Calculated properties

We ran r2SCAN ΔSCF on r2SCAN+rVV10 geometries on a surface Ti atom (bonded to 5 O, and to O of the adsorbate; 1.6 Å below the adsorbate-free surface's top heavy atom; Ti-O 1.69 to 2.60 Å, Ti-adsorbate O 2.02 Å) beside the adsorbed product of the step OH* + MeSO3H → O3SMe* + H2O on OH-terminated anatase TiO2(001) (4.7 terminal OH nm⁻²) (0.78 nm⁻² coverage) (remark: its lab check passed, but had no case like this; the real surface's full reconstruction is left out; the product may have lower forms; less sure for a transition metal in a compound) and found that its Ti 2p3/2 core-level shift with respect to the substrate line is -0.32 eV, its ΔBE_initial(Ti 2p3/2) vs. substrate peak is -0.63 eV and its screening component of the substrate-referenced titanium 2p3/2 binding-energy shift is 0.31 eV.